{"compound": "wurtzite-stannite SnHgAg2Se4", "system": "substitutional Te impurity at the Ag site, 1/8 substitution", "method": "PET-OMat-S (machine-learned potential)", "substitution energy [eV]": 1.35}
{"compound": "orthorhombic perovskite barium titanate", "system": "substitutional Cd impurity at the Ti site, 1/8 substitution", "method": "DFT (r2SCAN)", "substitution energy [eV]": 9.86}
{"compound": "cubic GaAu2Mn", "space_group": "Fm-3m", "system": "substitutional Cd impurity at the Ga site, 1/8 substitution", "method": "DFT (PBEsol)", "substitution energy [eV]": 0.06}
{"compound": "monoclinic GaMgCa6", "space_group": "C2/m", "system": "substitutional Li impurity at the Ga site, 1/4 substitution", "method": "DFT (r2SCAN)", "remark": "doubtful", "substitution energy [eV]": 1.03}
{"compound": "layered perovskite VSr2O4", "system": "substitutional Gd impurity at the vanadium site, 1/5 substitution", "method": "BEEF-vdW", "remark": "doubtful: it includes the strain energy of another functional's geometry", "substitution energy [eV]": -0.44}
{"compound": "triclinic HgCs", "space_group": "P-1", "system": "substitutional Cd impurity at the Hg site (9-fold site), 1/16 substitution", "method": "DFT (PBEsol)", "substitution energy [eV]": 0.47}
{"compound": "Ag5Cu3", "space_group": "Pmm2", "system": "Au substituting for Ag (next to 7 Ag and 6 Cu), 1 in 20", "method": "DFT (r2SCAN)", "substitution energy [eV]": -0.38}
{"compound": "monoclinic GaCsSe2", "space_group": "C2/c", "system": "substitutional Si impurity at the Ga site, 1/8 substitution", "method": "DFT (r2SCAN)", "substitution energy [eV]": 2.02}
{"compound": "AgNb2F12", "system": "substitutional Br impurity at the F site (site 3 of 6) in a sheet, 1/24 substitution", "method": "DFT (PBEsol)", "substitution energy [eV]": 1.26}
{"compound": "Co7B3", "space_group": "P63mc", "system": "Mn substituting for Co (site 1 of 3), 1 in 28", "method": "PET-OMat-S (machine-learned potential)", "substitution energy [eV]": -0.09}
{"compound": "monoclinic ZrY2CaAs4", "space_group": "P2/m", "system": "substitutional Se impurity at the As site (next to 1 Ca, 3 Y and 2 Zr), 1/16 substitution", "method": "r²SCAN+D3(BJ)-ATM", "remark": "doubtful: it includes the strain energy of another functional's geometry", "substitution energy [eV]": -1.12}
{"compound": "CrB-type scandium monosilicide", "system": "substitutional Au impurity at the Sc site, 1/14 substitution", "method": "hybrid DFT (HSE06)", "substitution energy [eV]": 2.48}
{"compound": "monoclinic Al5InAs6", "space_group": "C2", "system": "substitutional Mg impurity at the In site, 1/4 substitution", "method": "hybrid DFT (HSE06)", "remark": "doubtful: it includes the strain energy of another functional's geometry", "substitution energy [eV]": 0.66}
{"compound": "wurtz-stannite MnCu2SiSe4", "system": "substitutional Bi impurity at the Si site, 1/4 substitution", "method": "r²SCAN+rVV10", "substitution energy [eV]": 1.47}
{"compound": "hexagonal GaSrSi", "space_group": "P-6m2", "system": "substitutional In impurity at the Ga site, 1/8 substitution", "method": "DFT (r2SCAN)", "remark": "doubtful", "substitution energy [eV]": 0.55}
{"compound": "LaPd2Al4Si", "space_group": "P4/nmm", "system": "Cu substituting for Si, 1 in 4", "method": "hybrid DFT (HSE06)", "remark": "doubtful", "substitution energy [eV]": 1.30}
{"compound": "cubic Cd3BeS4", "space_group": "P-43m", "system": "substitutional As impurity at the S site, 1/16 substitution", "method": "hybrid DFT (HSE06)", "remark": "doubtful: it includes the strain energy of another functional's geometry", "substitution energy [eV]": 2.87}
{"compound": "trigonal GeBi4Se7", "space_group": "P-3m1", "system": "substitutional Pb impurity at the Bi site (site 2 of 2), 1/12 substitution", "method": "N12", "remark": "doubtful: it includes the strain energy of another functional's geometry", "substitution energy [eV]": 0.56}
{"compound": "TiSnPt2Se8", "space_group": "P-1", "system": "Sb substituting for Pt, 1 in 4", "method": "r²SCAN+SOC", "remark": "doubtful: it includes the strain energy of another functional's geometry", "substitution energy [eV]": 0.69}
{"compound": "ilmenite-type nickel titanate", "system": "substitutional N impurity at the O site, 1/24 substitution", "method": "hybrid DFT (HSE06)", "remark": "not the ground state; doubtful: it includes the strain energy of another functional's geometry", "substitution energy [eV]": 5.03}
{"compound": "monoclinic Al4In3As5Sb2", "space_group": "Cm", "system": "substitutional Cd impurity at the In site (site 2 of 3), 1/9 substitution", "method": "DFT (LDA)", "remark": "doubtful: it includes the strain energy of another functional's geometry", "substitution energy [eV]": 0.76}
{"compound": "monoclinic InNaK2P2", "space_group": "C2/c", "system": "substitutional Se impurity at the P site, 1/8 substitution", "method": "DFT (PBEsol)", "substitution energy [eV]": -0.58}
{"compound": "Mg3TiRh4", "space_group": "P4/mmm", "system": "Cu substituting for Rh, 1 in 16", "method": "DFT (LDA)", "remark": "doubtful: it includes the strain energy of another functional's geometry", "substitution energy [eV]": 0.72}
{"compound": "rock salt gallium nitride", "space_group": "Fm-3m", "system": "substitutional Ta impurity at the Ga site, 1/27 substitution", "method": "MACE-MPA-0 (machine-learned potential)", "substitution energy [eV]": -1.31}
{"compound": "triclinic VTiO3", "space_group": "P1", "system": "substitutional Pt impurity at the Ti site (site 3 of 4), 1/8 substitution", "method": "DFT (r2SCAN)", "remark": "not the ground state; doubtful: two programs disagree under PBEsol", "substitution energy [eV]": 7.04}
{"compound": "monoclinic Bi2Pd3S2", "space_group": "C2/m", "system": "substitutional Mn impurity at the Pd site (site 2 of 3), 1/12 substitution", "method": "DFT (PBEsol)", "substitution energy [eV]": 0.32}
{"compound": "orthorhombic Cu4Y", "space_group": "Fmmm", "system": "substitutional Zr impurity at the Y site, 1/6 substitution", "method": "hybrid DFT (HSE06)", "substitution energy [eV]": 0.58}
{"compound": "rhombohedral CuSr2Ba", "space_group": "R3m", "system": "substitutional Na impurity at the Sr site (site 1 of 2), 1/14 substitution", "method": "PET-MAD-S 1.6 (machine-learned potential)", "substitution energy [eV]": 0.68}
{"compound": "rhodium(III) oxide(II)", "system": "substitutional S impurity at the O site (site 1 of 2), 1/24 substitution", "method": "hybrid DFT (HSE06)", "substitution energy [eV]": 1.90}
{"compound": "monoclinic MgNa4Si2Se6", "space_group": "C2", "system": "substitutional Sb impurity at the Si site, 1/4 substitution", "method": "rVV10", "remark": "doubtful: it includes the strain energy of another functional's geometry", "substitution energy [eV]": 1.89}
{"compound": "tetragonal SrHfO3", "space_group": "I4/mcm", "system": "In substituting for Hf, 1 in 6", "method": "hybrid DFT (HSE06)", "remark": "doubtful: it includes the strain energy of another functional's geometry", "substitution energy [eV]": 9.33}
{"compound": "monoclinic ordered PbS0.4Te0.6", "space_group": "C2/m", "system": "substitutional Se impurity at the Te site (site 1 of 2), 1/9 substitution", "method": "DFT (PBEsol)", "substitution energy [eV]": -0.31}